DFT results

compound	space group	case	functional	remark	extinction ratio of the wire-grid polariser at a wavelength of 196 nm [dB]
GaHfNbO6	I-4	gap: HSE06, wavelength: 196, period: 102, width: 30, height: 152	Meep, on r2SCAN with the gap of HSE06	a lower bound	64.6